DFT results

| crystal | system | theory | remark | Bader charge of In (ground state) [e] | Bader charge of In (with the core hole, counting its charge) [e] | range of the initial-state In 3d5/2 shifts over the like atoms (highest less lowest) [eV] |
|---|---|---|---|---|---|---|
| clean InAs(110) | surface In atom (bonded to 3 As, and to N of the adsorbate; 0.3 Å below the adsorbate-free surface's top heavy atom; one of 2 alike) beside the adsorbed product of the step N2H4 → NHNH2* + H* (N2H4 dissociates at a bond to H), surface coverage 0.64 nm⁻² | r2SCAN on r2SCAN+rVV10 geometries | the product may have lower forms | 1.00 | 1.13 | 0.15 |